DFT results

r²SCAN gives C12H13N7O3 [P-1] an Eg (r2SCAN, no SOC) of 2.52 eV.
r²SCAN predicts that Cs2CuSb [Cmcm] has an Eg (r2SCAN, no SOC) of 1.41 eV.
r²SCAN gives Ca3As4 [Fdd2] an Eg (r2SCAN, no SOC) of 0.69 eV.
r²SCAN gives K2RaF4 [I41/amd] an Eg (r2SCAN, no SOC) of 6.29 eV.
r²SCAN gives hanawaltite (Hg7O3Cl2) an Eg (r2SCAN, no SOC) of 1.25 eV.
r²SCAN gives RaSr2Te3 [P-3m1] an Eg (r2SCAN, no SOC) of 2.08 eV.
r²SCAN predicts that BCl3 [P63/m] has an Eg (r2SCAN, no SOC) of 4.96 eV.
r²SCAN gives Rb2AlF5 [P4/mmm] an Eg (r2SCAN, no SOC) of 7.15 eV.